First-principles data

Mg₂Cd₄SeSTe₄ in Cm, No. 8 / MACE-MPA-0 (machine-learned potential) / bulk modulus 37 GPa
Ir₃Cu in Pmmm, No. 47 / DFT (PBEsol) / bulk modulus 327 GPa
KRbLaAsSe₄ in P2/m, No. 10 / DFT (PBEsol) / bulk modulus 37 GPa
RhCo₂Sn in P4/mmm, No. 123 / MACE-MPA-0 (machine-learned potential) / bulk modulus 166 GPa
Ti₆ZnSn in Pm-3, No. 200 / HSEsol / bulk modulus 130 GPa
InTiZnGa in Pmmm, No. 47 / hybrid DFT (HSE06) / bulk modulus 101 GPa
CsNaS in R-3m, No. 166 / DFT (PBEsol) / bulk modulus 14 GPa
Pb₃SSeTe in P3m1, No. 156 / DFT (PBEsol) / bulk modulus 52 GPa